Task: estimate the r²SCAN result for anatase TiO2 (I41/amd) with Sb on 6.25% of the Ti sites (1.8×10²¹ cm⁻³) (periodic array of neutral dopants, at the undoped r2SCAN lattice, no spin-orbit coupling) (remark: the same calculation in HSE06 missed its lab check).
Answer: optical effective mass (undoped host with as many electrons in rigid bands) 1.11 m_e and unscreened plasma energy (undoped host with as many electrons in rigid bands) 1.51 eV

Q: What does TASK on r2SCAN geometries give for the P-4m2 phase of GaAlAs2 in which selenium substitutes for 6.25% of the arsenic atoms (1.4×10²¹ dopants per cm³) (ordered alloy, periodic array of neutral dopants, at the undoped r2SCAN lattice, no spin-orbit coupling) (remark: the same calculation in HSE06 missed its lab check)?
A: The optical effective mass (undoped host with as many electrons in rigid bands) is 0.382 m_e and the unscreened plasma energy (undoped host with as many electrons in rigid bands) is 2.22 eV.

Task: estimate the TASK on r2SCAN geometries result for BP (F-43m) with 6.25% of the P atoms replaced by Se (2.7×10²¹ cm⁻³) (periodic array of neutral dopants, at the undoped r2SCAN lattice, no spin-orbit coupling) (remark: the same calculation in HSE06 missed its lab check).
Answer: optical effective mass (undoped host with as many electrons in rigid bands) 0.418 m_e and unscreened plasma energy (undoped host with as many electrons in rigid bands) 2.97 eV

Q: What does LAK on r2SCAN geometries give for GaP (F-43m) with S on 1.56% of the P sites (3.9×10²⁰ cm⁻³) (periodic array of neutral dopants, at the undoped r2SCAN lattice, no spin-orbit coupling) (remark: the same calculation in HSE06 missed its lab check)?
A: The optical effective mass (undoped host with as many electrons in rigid bands) is 0.400 m_e and the unscreened plasma energy (undoped host with as many electrons in rigid bands) is 1.15 eV.